First-principles data

Compound, Space group, Functional, Calculated bandgap [eV]
Zn4NiRh2, "I4/mmm, No. 139", PBEsol+DMFT, 0.00